According to optB88-vdW on rev-vdW-DF2 geometries, an ordered monolayer of the alkyne C6H10 (R-C≡CH → RCC* + ½ H2, R = butyl) on unmodified cobalt (0001) (coverage 4.76 molecules nm⁻², 1 per surface cell) (remark: not checked against measurements; uncertain by about 0.2 μB) has a spin moment change Δms of the FM slab on coating of -1.5 μB per molecule.